Simulation summary

With r2SCAN on r2SCAN+rVV10 geometries, we obtain for a surface Al atom (bonded to 3 N, and to N of the adsorbate; level with the adsorbate-free surface's top heavy atom) beside intact adsorbed SiH3(NiPr2) on bare AlN (101̄0) substrate (coverage 1.08 per nm²) (remark: at best metastable, as a reacted form is lower) a Bader charge on Al in the ground state of 2.38 e and a Bader charge on Al in the core-hole state, including the charge of the hole of 2.59 e.